compound  system  method  remark  binding energy E_b of the silicon 2p3/2 level with respect to the vacuum level of the surface without adsorbates (calibrated to one measured line) [eV]  E_B(Si 2p3/2) − E_B(substrate Si 2p3/2) [eV]  initial-state term of ΔE_B(Si 2p3/2) relative to the substrate line [eV]  Si 2p3/2 XPS shift due to final-state effects, measured from the substrate's own peak [eV]
bare (0001)-oriented β-Si₃N₄ surface  surface Si atom (bonded to 3 N, and to F of the adsorbate; 0.4 Å below the adsorbate-free surface's top heavy atom) beside intact adsorbed octafluorocyclobutane, coverage = 0.67/nm2  r2SCAN ΔSCF on r2SCAN+rVV10 geometries  its lab check passed, but had no case like this; the surface is metastable, as it has a lower form; at best metastable, as a reacted form is lower  107.57  0.76  0.70  0.06